According to r²SCAN+rVV10, the reaction GaMe3 → GaMe2* + Me* (dissociative adsorption) on clean (1̄11) face of m-HfO₂ (1.31 nm² cell) (remark: the saddle may be that of another motion) has a TS bond length of the new Ga-O bond of 1.84 angstrom, a TS bond length of the new C-Hf bond of 2.26 angstrom and a TS bond length of the scissile Ga-C bond of 3.18 angstrom.